## antimony trisulfide in C2/m, monoclinic, (100) facet, terminated by S over SbS, from the bulk band edges
hybrid DFT (HSE06) results
valence band maximum below the vacuum level: 5.7 eV